Calculated properties

CaHgO2 (R-3m, #166), temperature: 300, bands: hse06, carriers: electrons, doping: 19 | AMSET (r2SCAN's bands fitted to HSE06's, with spin-orbit coupling) | S (AMSET, ne = 10¹⁹ cm⁻³, T = 300 K): -368 μV K⁻¹ | n-type PF_max at 300 K calculated with AMSET: 24.2 μW/(cm K²) | (S²σ)_max along the best-performing axis (n-type, T = 300 K, AMSET): 33.5 μW/(cm K²) | AMSET peak σS² along the most favourable axis divided by σS² along the least favourable axis at equal n-type doping and 300 K: 5.8 | maximum n-type thermoelectric figure of merit at 300 K for an assumed κL: 0.52
chalcopyrite AgGaTe2, temperature: 300, bands: hse06, carriers: electrons, doping: 19 | AMSET without the carriers' screening of phonons (r2SCAN's bands fitted to HSE06's, with spin-orbit coupling) | S (AMSET, ne = 10¹⁹ cm⁻³, T = 300 K): -76 μV K⁻¹ | n-type PF_max at 300 K calculated with AMSET: 5.8 μW/(cm K²) | (S²σ)_max along the best-performing axis (n-type, T = 300 K, AMSET): 5.9 μW/(cm K²) | AMSET peak σS² along the most favourable axis divided by σS² along the least favourable axis at equal n-type doping and 300 K: 1.0 | maximum n-type thermoelectric figure of merit at 300 K for an assumed κL: 0.15